| compound | case | theory | remark | out-of-plane IR intensity per cell [km/mol] |
|---|---|---|---|---|
| (101)-oriented alpha-cristobalite SiO2 with 4.9 Q3 Si-OH surface sites per nm² | band of the rock of CH3 bonded to Si (the highest in wavenumber of 3 such; 3 modes per cell) at the reacting site before the step O-SiMe3* + GaMe3 → O-GaMe2* + SiMe4 (earlier: SiMe3(NMe2) binds at O-H and loses NMe2 as HNMe2), lateral cell size 1.6 nm² | DFT (PBEsol) | not checked against measurements | 48 |